{"compound": "GaZn2PN4", "space_group": "Pmn21, #31", "method": "r²SCAN", "formation energy [eV per atom]": -0.58}
{"compound": "Ag2ZrHf", "space_group": "P4mm, #99", "method": "r²SCAN", "density [g/cm³]": 10.25, "cohesive energy [eV/atom]": 4.56, "states at Fermi level [per eV per atom]": 0.54}
{"compound": "TeO3", "space_group": "Fd-3m, #227", "method": "r2SCAN+rVV10", "magnetic moment [μB per atom]": 0.00}
{"compound": "CuGa2O6P(010) surface", "space_group": "C2/c, #15", "method": "r²SCAN", "ionization energy [eV]": 5.66}
{"compound": "IrRhBi2Ra4O10", "space_group": "C2, #5", "method": "r²SCAN", "formation energy [eV per atom]": -1.84}
{"compound": "Hf7Ni2O12", "space_group": "I-4m2, #119", "method": "r²SCAN", "formation energy [eV per atom]": -3.21}
{"compound": "Cu2Ni2Mo3O12", "space_group": "Pnma", "system": "elements: metals", "method": "r2SCAN+U", "energy of the cheapest swap of two unlike atoms [eV]": 0.08}
{"compound": "W8LiSi16N32", "space_group": "Cm, #8", "method": "r²SCAN", "volume [Å³ per atom]": 10.9}
{"compound": "Li2Si2O5", "space_group": "P2/c", "method": "r²SCAN", "mean surface energy of the equilibrium shape [J/m²]": 0.61, "share of the equilibrium shape on its main form of face [%]": 44, "flatness of the equilibrium shape": 1.03, "elongation of the equilibrium shape": 3.02, "sphericity of the equilibrium shape": 0.75, "formation energy of a 5 nm particle [eV per atom]": -2.761}
{"compound": "CuLaO3(12-32) surface", "space_group": "R-3c, #167", "method": "r2SCAN+U", "surface energy [J/m²]": 1.36}
{"compound": "BaLa7As6TeS", "space_group": "Pmmm", "method": "r2SCAN+rVV10", "theoretical band gap [eV]": 0.00}
{"compound": "skutterudite Ir2Sn3Se3(01-12) surface", "method": "r2SCAN+rVV10", "remark": "may be polar", "surface energy [J/m²]": 1.34}
{"compound": "RhSi", "space_group": "P63/mmc", "method": "r²SCAN", "formation energy [eV per atom]": -0.66, "measured": "RhSi (P213): formation enthalpy = -122.17 kJ/mol"}
{"compound": "AgBa2AsSe(10-14) surface", "space_group": "P63/mmc, #194", "method": "r2SCAN+rVV10", "surface energy [J/m²]": 0.73}
{"compound": "In2BiO2F5", "space_group": "Pnma, #62", "system": "H interstitial", "method": "a hydrogen-like model (on r2SCAN+rVV10's band mass)", "remark": "a hydrogen-like estimate", "interstitial hydrogen's donor level below the conduction-band bottom, by DD-RSH-CAM [eV]": 0.02, "defect's deepest level by DD-RSH-CAM, from the nearer band edge [eV]": 0.02}
{"compound": "AuNa23Si12O36(2-10) surface", "space_group": "P1, #1", "method": "r²SCAN", "remark": "may be polar", "surface energy [J/m²]": 0.58}
{"compound": "AlSi2As", "space_group": "I-42d", "method": "r²SCAN", "volume [Å³ per atom]": 22.3}
{"compound": "SbSe2", "space_group": "C2/m, #12", "method": "r2SCAN+rVV10", "density [g/cm³]": 5.64, "energy above competing phases [meV/atom]": -2, "cohesive energy [eV/atom]": 2.98}
{"compound": "TiHf2(10-11) surface", "space_group": "P-6m2, #187", "system": "slab: large", "method": "RPBE", "adsorption energy of Cl by RPBE [eV]": -2.40, "adsorption energy of OH by RPBE [eV]": -2.08, "adsorption energy of Cl less that of OH by RPBE [eV]": -0.32}
{"compound": "In6Ga6O15(AsO4)2", "space_group": "P321", "method": "r2SCAN+rVV10", "magnetic moment [μB per atom]": 0.00}
{"compound": "Y3ScO6", "space_group": "R-3", "method": "r²SCAN", "bulk modulus [GPa]": 156}
{"compound": "Gd2Ti2O5S2", "space_group": "I4/mmm", "method": "r²SCAN", "bulk modulus [GPa]": 139}
{"compound": "Al5Cu3Ni4MnTi", "space_group": "R3m, #160", "method": "r²SCAN", "remark": "the magnetic order is undecided", "magnetic moment [μB per atom]": 0.26}
{"compound": "Ta9Na8N18(22-1) surface", "space_group": "C2/m, #12", "method": "r²SCAN", "surface energy [J/m²]": 0.97}
{"compound": "Zn7BiO3F13", "space_group": "P-1, #2", "method": "r2SCAN+rVV10", "bulk modulus [GPa]": 117}
{"compound": "Tc3CrTi2", "space_group": "Cmmm, #65", "method": "r²SCAN", "density [g/cm³]": 8.65, "energy above competing phases [meV/atom]": 71, "cohesive energy [eV/atom]": 5.62, "states at Fermi level [per eV per atom]": 0.59}
{"compound": "Ti5Ag4", "space_group": "I4/mmm", "system": "(001) surface", "method": "the study of adsorption in HSE06+D4 (starting from r2SCAN's structures)", "remark": "on one of two sides that nearly tie", "adsorption energy of Cl by HSE06+D4 [eV]": -1.37}
{"compound": "ScLaSe3(101) surface", "space_group": "Pnma, #62", "method": "r2SCAN+rVV10", "surface energy [J/m²]": 0.78}
{"compound": "NiPr2BaO5", "space_group": "P4/mbm, #127", "method": "r²SCAN", "bulk modulus [GPa]": 139}
{"compound": "Re3VSc2(0001) surface", "space_group": "R-3m, #166", "method": "r²SCAN", "work function [eV]": 2.66}
{"compound": "CoAsS(221) surface", "space_group": "P213, #198", "system": "nonmagnetic calculation", "method": "r2SCAN+rVV10", "remark": "may be polar", "surface energy [J/m²]": 1.81}
{"compound": "Nb3Ge5As", "space_group": "C2", "system": "(20-1) surface", "method": "r2SCAN+rVV10", "work function [eV]": 4.50}